{"compound": "non-crystalline Ga₂O₃", "system": "Ga atom (neighbours O at 1.87, 1.91, 1.94, 1.96 and 2.05 Å; nearest metal Ga at 2.93 Å; 2.72 Å from the defect) at interstitial H (charge +1; as a hydroxyl; nearest metals Ga at 2.4 Å, Ga at 2.5 Å, Ga at 2.5 Å, Ga at 2.7 Å and Ga at 2.8 Å)", "method": "HSE06 on r2SCAN geometries", "remark": "such values missed their lab check; a learned potential made the glass", "quadrupole coupling C_Q of ⁷¹Ga [MHz]": -8.1, "field-gradient asymmetry η": 0.86}
{"compound": "the gas-phase reaction Ru(CO)4(PEt3) → Ru(CO)4 + PEt3", "method": "r2SCAN-D4//PBE0-D3(BJ)", "remark": "this method missed its lab check", "bond dissociation enthalpy at 298 K [kJ/mol]": 207.0}